Calculated properties

With r2SCAN+U, we obtain for Bi2MgCoO6 in P21/c a ρλ along the worst axis of 62.4 ×10⁻¹⁶ Ω m² and a current spin polarization of -39 %.
With r2SCAN+SOC, we obtain for Fr3(B12H12)I in R-3m an energy separation of the spin-split valence bands of 0.00 meV, a spin-splitting coefficient αVB of 0.00 eV Å, a spin splitting ΔCB of 0.00 meV and a SOC-induced spin-splitting parameter α (conduction band) of 0.00 eV Å.
Calculations on Ca2NbN3 in Cmce with r²SCAN yield an electron density-of-states effective mass of 0.71 mₑ, a CB effective density of states at 300 K of 1.5e+19 cm^-3, an energy separation to the next conduction band of 0.40 eV, an effective mass (holes) of 0.92 mₑ, a valence-band density-of-states effective mass of 2.1 mₑ and a valence band effective density of states Nv at 300 K of 7.8e+19 cm^-3.
With r2SCAN+SOC, we obtain for ZrMnAu6 in C2/m a MAE per unit volume of 0.18 MJ/m³, a magneto-crystalline anisotropy energy E_MCA of 0.16 meV per magnetic atom, an anisotropy field of 1.2 T, a hardness parameter κ of 1.27, a theoretical (BH)_max of 27 kJ/m³ and a μ₀M_spin of 0.37 T.
Calculations on Co3Ir in Pnma with HSE yield a calculated VBM–CBM gap of 0.00 eV.
Calculations on CaPtP in P-6m2 with r²SCAN yield a minimum platinum–phosphorus bond distance d_min of 2.33 Å and a minimum calcium–platinum bond distance d_min of 3.15 Å.
With r²SCAN, we obtain for YTi2Ge2 in I4/mmm an Y 4d orbital occupancy per atom of 2.1, a mean energy of the filled yttrium 4d states measured from the Fermi level of -2.32 eV, a Ti 3d orbital occupancy per atom of 2.9, a mean energy of the filled titanium 3d states measured from the Fermi level of -1.55 eV, a Ge 4s orbital occupancy per atom of 1.3 and a mean energy of the filled germanium 4s states measured from the Fermi level of -9.06 eV.
With r²SCAN, we obtain for MnTiVSe4 in Cm an elastic tensor component C44 of 44.7 GPa, an elastic tensor component C55 of 37.8 GPa, an elastic tensor component C66 of 25.5 GPa, an elastic tensor component C15 of -5.9 GPa, an elastic tensor component C25 of 3.3 GPa and an elastic tensor component C35 of -1.8 GPa.